First-principles data

NbSeCl [R3m] by PBE -> exfoliation energy 1.9 meV/Å^2
S3 Se2 Te1 W3 [Cm, #8] by r²SCAN+rVV10 -> exfoliation energy 20.2 meV/Å^2
As1 P2 Sb1 Se6 [Cm, #8] by vdW-DF-cx -> exfoliation energy 28.8 meV/Å^2
Si2O3ClF [Pc] by r²SCAN+rVV10 -> exfoliation energy 8.9 meV/Å^2, isolated-layer ionization energy IE (work function if metallic) 8.68 eV, areal magnetization of an isolated monolayer 0 μB per nm², calculated smallest direct bandgap minus fundamental bandgap of an isolated layer 0.05 eV, calculated bandgap difference ΔEg (isolated layer minus bulk crystal) 0.35 eV